First-principles data

BaHOBr (No. 156)
functional: DFT (LDA)
cell volume per atom: 20.0 Å3/atom

Fr2SbIBr4 (I4mm)
functional: r2SCAN+SOC
cell volume per atom: 45.2 Å3/atom

ordered Ru₂NiAl₀.₅Ga₂.₅ (No. 107)
functional: PET-OMat-S (machine-learned potential)
cell volume per atom: 13.4 Å3/atom

Pd₅SnGe (No. 123)
functional: DFT-PBEsol
cell volume per atom: 15.8 Å3/atom

La2PdCuGe2 (P-6m2), at 6 GPa
functional: r2SCAN+SOC
cell volume per atom: 21.3 Å3/atom

AgCu₂Ti (No. 119)
functional: DFT (r2SCAN)
cell volume per atom: 14.1 Å3/atom

CdAu2Zn (P4/mmm)
functional: DFT (r2SCAN)
cell volume per atom: 17.3 Å3/atom

ordered Mg₀.₅Cd₀.₅AgScTe₃ (No. 1)
functional: DFT-PBEsol
cell volume per atom: 33.1 Å3/atom